First-principles data

CsBO2 (R-3c) by HSE06 hybrid DFT → calculated bandgap energy 5.50 eV
Mg2SiN4 (P-4, no. 81) by r2SCAN meta-GGA → calculated bandgap energy 2.99 eV
Sr3SbBO3 (P63/mmc, no. 194) by HSE06 hybrid DFT → calculated bandgap energy 2.92 eV
TlTiTaO5 (Pnma, no. 62) by HSE06 hybrid DFT → calculated bandgap energy 4.11 eV
Sr3In8Sn3 (Cm, no. 8) by r2SCAN+rVV10 → calculated bandgap energy 0.00 eV
RbBiCl4 (Cmc21, no. 36) by HSE06 hybrid DFT → calculated bandgap energy 2.73 eV
Y2Al3Si (R-3m, no. 166) by r2SCAN meta-GGA → calculated bandgap energy 0.00 eV
Y4Al4O11 (P1, no. 1) by r2SCAN meta-GGA → calculated bandgap energy 2.20 eV
Zr16Mo4C19O (R3m, no. 160), NSP calculation by r2SCAN meta-GGA → calculated bandgap energy 0.00 eV
Ca2Pt3O8 (R-3m, no. 166) by HSE06 hybrid DFT → calculated bandgap energy 2.92 eV
Ta3B2 (P4/mbm, no. 127) by GGA-PBEsol → calculated bandgap energy 0.00 eV
thulium titanate (Fd-3m, no. 227) by r2SCAN meta-GGA (remark: 4f levels left out) → calculated bandgap energy 3.19 eV